Computed values

DFT (r2SCAN) predicts that CsAgBr2 (R-3m) has a softest optical mode frequency at q = 0 (negative if unstable) of 45.90 cm^-1, a mean high-frequency relative permittivity of 3.456, a direction-averaged n(0) of 1.859 and a birefringence (ne − no) of -0.055.